Simulation summary

ωB97X-D3(BJ) predicts that gaseous SiCl2BrI⁻ (doublet, anion of: bromodichloroiodosilane) has a Cl-Si-I bond angle of 99 degrees.